We ran DFT-PBE on a sheet of TaHf3TeSe7 and found that its unit-cell parameter a is 6.431 Å, its unit-cell edge length b is 7.434 Å, its average nearest-neighbor distance is 2.661 Å, its thickness d from the bottommost to the topmost atom is 3.512 Å and its Te–neighbour distance averaged over the 3 closest atoms is 2.896 Å. When rock-salt HfN (space group Fm-3m) is calculated with DFT-PBEsol, the unit-cell parameter a is 4.507 Å, the crystal density is 13.97 g cm⁻³, the average nearest-neighbor distance is 2.253 Å and the smallest interatomic separation is 2.253 Å. Experiment gives it a = 4.524 Å (B1 (NaCl)) and a density of 13.8 g/cm³.